Calculations on K2U2MoO10 (#14) with r²SCAN yield a calculated minimum direct band gap of 2.13 eV and a calculated SOC-corrected band gap of 1.62 eV.